{"compound": "Mn on the Ti sublattice at the (011) twin in C54 TiSi2", "system": "3.53 solute atoms per nm², with a the shortest axis and c the longest", "method": "DFT (r2SCAN)", "remark": "the solute's site lies off the boundary plane", "shortest Mn-Si distance [Å]": 2.42, "Bader charge of the Mn solute [e]": 0.34, "expansion normal to the boundary, relative to the clean one [Å]": -0.08}
{"compound": "amorphous In-Ga-Zn oxide (In:Ga:Zn = 1:2:1)", "system": "In atom (neighbours O at 2.03, 2.11, 2.14, 2.20 and 2.36 Å; nearest metal Ga at 3.15 Å; 2.75 Å from the defect) at an O vacancy (charge +1; the missing O was bonded to 3 In; nearest metals In at 2.0 Å, In at 2.2 Å, In at 2.8 Å, Ga at 3.3 Å and Ga at 3.9 Å)", "method": "LAK on r²SCAN geometries", "remark": "a learned potential made the glass; this form is never the stable one in HSE06", "net s spin on the atom (in its PAW sphere) [electrons]": 0.003, "net p spin on the atom (in its PAW sphere) [electrons]": -0.001, "net d spin on the atom (in its PAW sphere) [electrons]": 0.000}
{"compound": "V_O with NH added, near the amorphous HfO2/amorphous In2O3 interface", "system": "1.0 Å into the amorphous HfO2 from interface 1", "method": "hybrid DFT (HSE06)", "remark": "one site in one model; a lower structure may be missing; the passivant doesn't stay bonded at the defect; not checked against measurements", "binding energy (positive if bound) relative to a free NH radical (charge +2 before and after) [eV]": 2.34}
{"compound": "4H-SiC(000-1) with bilayer steps and an adsorbed H layer", "system": "reaction SiHCl(g) + H* → SiH2Cl* (insertion in a surface bond) at a surface Si atom at a step's edge, 2.62 nm² cell", "method": "ωB97M-V//r²SCAN+rVV10", "remark": "not checked against measurements", "adsorption energy before reaction (negative if bound) [eV]": -0.79, "reaction energy (from the separated reactants to the product) [eV]": -1.92}
{"compound": "gaseous benzenethiol (PhSH)", "system": "C atom (bonded to 2 C and S), isolated molecule", "method": "r²SCAN on r²SCAN+rVV10 geometries", "Bader charge of C (ground state) [e]": -0.23, "Bader charge of C (with the core hole, counting its charge) [e]": -1.25}
{"compound": "the aqueous oxidation of the Si-Si bond of Si(SiH3)2F-SiH3 (a cluster model of silicon) by peracetic acid", "system": "3 further explicit waters, etchant at 1 mol/L, multistep oxidation", "method": "PBE0-D3(BJ)/SMD//B3LYP-D4", "remark": "this method missed its lab check; the change with temperature is unreliable", "log10 of the Eyring rate per bond in s⁻¹ (80 °C, 1 mol/L of etchant)": 1.1}
{"compound": "the gas-phase reaction WI → W + I", "method": "ωB97M-V//PBE0-D3(BJ)", "remark": "a ground state's spin is unsure", "bond dissociation enthalpy at 298 K [kJ/mol]": 270.4, "Gibbs energy of reaction at 298 K and 1 bar [kJ/mol]": 245, "Gibbs energy of reaction at 500 K and 1 bar [kJ/mol]": 227, "Gibbs energy of reaction at 700 K and 1 bar [kJ/mol]": 209}
{"compound": "electron-impact cracking of FeOF gas to FeO⁺ + F + 2e⁻", "method": "ωB97M-V//ωB97X-D3(BJ)", "remark": "not checked against measurements; a ground state's spin is unsure", "thermochemical threshold energy at 0 K [eV]": 13.58}
{"compound": "bare Cu(111)", "system": "reaction H2 → H* + H* (dissociative adsorption), 0.88 nm² cell", "method": "transition-state theory on RPBE//r²SCAN+rVV10", "remark": "r2SCAN+rVV10 missed its lab check on barriers", "log10 of the rate of crossing the barrier in s⁻¹ (from the gas at 1 Torr, per free site, 100 °C)": -5.8, "log10 of the rate of crossing the barrier in s⁻¹ (from the gas at 1 Torr, per free site, 200 °C)": -3.7, "log10 of the rate of crossing the barrier in s⁻¹ (from the gas at 1 Torr, per free site, 300 °C)": -2.3, "log10 of the rate of crossing the barrier in s⁻¹ (from the gas at 1 Torr, per free site, 400 °C)": -1.3}
{"compound": "gaseous TiCl(NEtMe)", "system": "name: chloro(ethylmethylamido)titanium", "method": "ωB97M-V//ωB97X-D3(BJ)", "remark": "not checked against measurements", "adiabatic electron affinity (the anion is rearranged) [eV]": 0.74}
{"compound": "H migration along the Σ5 (310)[001] symmetric tilt grain boundary in fcc Ag", "method": "DFT (r2SCAN)", "remark": "this method missed its lab check", "segregation energy from its most stable site in bulk Ag (negative if bound) [eV]": -0.21}
{"compound": "initially clean Al(111) after adsorption of 7.3 O atoms per nm²", "system": "removal of one surface atom as Al(g), 0.83 nm² cell", "method": "r²SCAN+rVV10", "remark": "not checked against measurements; an upper bound", "removal energy (at the easiest site found, with any ligands taken from the surface) [eV]": 4.84}
{"compound": "SiBr3CH3 adsorbed on Si-terminated tetragonal MoSi2(112)", "method": "detailed balance with unit sticking on optB88-vdW//rev-vdW-DF2", "remark": "the same calculation in rev-vdW-DF2 missed its lab check on binding energies", "log10 of the desorption rate constant in s⁻¹ (200 °C)": 10.6, "log10 of the desorption rate constant in s⁻¹ (300 °C)": 11.6, "log10 of the desorption rate constant in s⁻¹ (400 °C)": 12.3}
{"compound": "a-Ta2O5 slab with 4.7 surface OH per nm²", "system": "MoO2Cl2 adsorbed on a full inhibitor layer of bis(dimethylamino)dimethylsilane (bound by SiMe2(NMe2)2 + H* → SiC4H12N* + C2H7N; 3.1 per nm²), 1.27 nm² cell", "method": "HSE06-D3(BJ)//r²SCAN+rVV10", "remark": "not checked against measurements; one patch of a glass that a learned potential made; the slab has a lower form", "molecular adsorption energy (negative if bound) [eV]": -0.92}
{"compound": "(Ca, Si)-codoped w-GaN with Ca on 16.7% and Si on 16.7% of cation sites", "system": "(0001) film at -2% biaxial strain, one quasi-random Ga32Ca8Si8N48 cell", "method": "DFT (r2SCAN)", "remark": "not checked against measurements", "static permittivity perpendicular to c (at fixed strain)": 10.10, "static permittivity along c (at fixed strain)": 12.26}
{"compound": "C", "space_group": "Fd-3m", "system": "Re on C's site, charge -1, no free-carrier scattering, 1e20 defects/cm³", "method": "r²SCAN + T-matrix and Boltzmann transport", "remark": "this method missed its lab check on dopants that give free carriers", "reduction of the lattice thermal conductivity at 300 K [%]": 82, "added thermal resistivity at 300 K [m K/kW]": 1.9}
{"compound": "amorphous In-Ga-Zn-O (In:Ga:Zn = 1:3:6)", "system": "O atom (bonded to 1 In and 2 Zn at 1.97 to 2.11 Å), defect-free, quenched sample 3", "method": "r²SCAN with semicore states", "remark": "such values missed their lab check; a learned potential made the glass", "quadrupole coupling C_Q of ¹⁷O [MHz]": 4.56}
{"compound": "pristine Rh(111)", "system": "Mo atom (in F5Mo; bonded to 5 F, and to Rh of the surface) of the adsorbed product of the step MoF6 → MoF5* + F*, coverage 1.01 per nm²", "method": "PBEsol ΔSCF on r²SCAN+rVV10 geometries", "remark": "not checked against measurements; the product may have lower forms; less sure for a transition metal in a compound", "core-level Mo 3d5/2 binding-energy shift (relative to Mo bonded to 6 F in gaseous MoF6, after adding the adsorbate-free surface's work function) [eV]": -7.37}
{"compound": "gaseous Sc(OH)2⁻", "system": "anion of: dihydroxoscandium", "method": "ωB97M-V//ωB97X-D3(BJ)", "ground-state spin multiplicity": 1}
{"compound": "Mo(321) with adsorbed CH3CH2CH3", "method": "rev-vdW-DF2", "remark": "this method missed its lab check", "adsorption energy (negative if bound) [eV]": -0.53, "formation energy (against CH4(g) and H2(g)) [eV]": 0.81}
{"compound": "a-SiO2 slab with 4.1 surface OH per nm²", "system": "reaction [C2H3O2]* + HfCpCl3 → Cl* + [C2H3O2]Hf(C5H5)Cl2 (HfCpCl3 = trichloro(cyclopentadienyl)hafnium) at a full inhibitor layer of acetic acid (bound by AcOH + OH* → C2H3O2* + H2O; 3.4 per nm²), 1.45 nm² cell", "method": "HSE06-D3(BJ)//r²SCAN+rVV10", "remark": "not checked against measurements; one patch of a glass that a learned potential made; the slab has a lower form", "reaction energy (from the separated reactants to the adsorbed products) [eV]": -0.85, "reaction energy (from the separated reactants to the separated products) [eV]": 0.30}
{"compound": "atomic I adsorbed on Al/Ni-terminated NiAl(110) precovered with 3.2 I per nm²", "system": "0.94 nm² cell", "method": "rev-vdW-DF2", "shortest bond from adsorbate I to surface Ni [Å]": 2.69, "shortest bond from adsorbate I to surface Al [Å]": 2.89}
{"compound": "Hf(OtBu)4 adsorbed on amorphous Si3N4 with 4.3 NH2 and 4.3 NH per nm²", "system": "coverage 0.43 per nm², intact", "method": "r²SCAN+rVV10", "remark": "one small patch, and a learned potential made the glass; the surface is metastable, as it has a lower form", "deformation energy of the surface [eV]": 0.23, "deformation energy of the adsorbate [eV]": 0.43, "interaction energy of the deformed adsorbate and surface [eV]": -1.83, "nonlocal dispersion term of the adsorption energy [eV]": -0.89}
{"compound": "the aqueous equilibrium [Co(C3H4N2)(H2O)5]³⁺ ⇌ [Co(C3H4N2)(OH)(H2O)4]²⁺ + H⁺", "system": "ligand, in any protonation state: pyrazole", "method": "ωB97M-V/SMD//B3LYP-D4 with 12 explicit outer waters plus a DLPNO-CCSD(T) correction found without them", "remark": "the same calculation in ωB97M-V/SMD missed its lab check; the method's mean absolute error on like measurements is 1.9 log units", "pKa at 25 °C": -1.3}